DFT results

clean amorphous InGaZnO₄ surface, Mg atom (in C5H5Mg; bonded to 3 C, and to 3 O of the surface) of reacted MgCp2 (split into C5H5Mg (on O and Zn) and C5H5 (on In)), θ = 0.86 nm⁻² / r²SCAN on r²SCAN+rVV10 geometries (remark: one small patch, and a learned potential made the glass; other products may be lower) / ground-state Bader charge of Mg 1.66 e / net Bader charge of the core-ionized magnesium atom, core-hole charge included 2.20 e / Bader electrons gained by the adsorbate upon core-hole creation (overestimates the charge transfer) 0.21